Calculated properties

Ge(100)-(2×1), with one Cl on each dimer atom, etch step (*Ge)2GeCl2 + H2O(g) → (*Ge)GeCl2(OH) + *GeH (H2O breaking the Ge-Ge back bond; once the site has reacted with 1 Cl2), 1.28 nm² cell
functional: HSE06-D3(BJ)//r2SCAN+rVV10
remark: includes the strain of a crowded layer; its k-points omit Γ, so the gap may be too wide; the saddle covers only a later part of the step
theoretical HOMO–LUMO gap of the thin slab at the transition state, including surface states: 1.71 eV

bare p(2×2)-reconstructed Si(100) with tilted dimers, reaction Si2Cl6 → SiCl3* + SiCl3* (dissociative adsorption; SiCl3 = trichlorosilyl), 1.18 nm² surface cell
functional: HSE06-D3(BJ)//r2SCAN+rVV10
remark: its k-points omit Γ, so the gap may be too wide
theoretical band gap of the thin slab before the reaction step (surface states included): 0.80 eV
highest occupied level of the slab relative to the vacuum level before the reaction: -5.51 eV
pre-reaction slab LUMO (vs. vacuum): -4.71 eV
theoretical final-state band gap Eg of the thin slab (with surface states, without any gas-phase product): 1.00 eV
vacuum-aligned highest occupied eigenvalue of the slab in the final state without any gas-phase product: -5.58 eV
vacuum-referenced LUMO level of the slab after the step and desorption of any gaseous product: -4.59 eV

amorphous SiO2 with 4.1 OH per nm², reaction O-H* + O-Al(OH)2* → (O)2Al(OH)* + H2O (condensation; following O-H* + AlMe3 → O-AlMe2* + CH4 and then O-AlMe2* + H2O → O-AlMe(OH)* + CH4 and then O-AlMe(OH)* + H2O → O-Al(OH)2* + CH4; the grafted Al is bonded to one O and one OH of the surface), 1.45 nm² cell
functional: HSE06-D3(BJ)//r2SCAN+rVV10
remark: one patch of a glass that a learned potential made
theoretical band gap of the thin slab before the reaction step (surface states included): 6.89 eV
highest occupied level of the slab relative to the vacuum level before the reaction: -8.81 eV
pre-reaction slab LUMO (vs. vacuum): -1.92 eV
theoretical HOMO–LUMO gap of the thin slab at the TS (including surface states): 7.19 eV
theoretical final-state band gap Eg of the thin slab (with surface states, without any gas-phase product): 6.93 eV
vacuum-aligned highest occupied eigenvalue of the slab in the final state without any gas-phase product: -8.82 eV

bare m-ZrO2(-111), reaction Zr(NMe2)4 → Zr(NMe2)3* + NMe2* (dissociative adsorption), 1.33 nm² surface cell
functional: HSE06-D3(BJ)//r2SCAN+rVV10
remark: other bonds change too; the saddle covers only a later part of the step
theoretical HOMO–LUMO gap of the thin slab at the TS (including surface states): 3.46 eV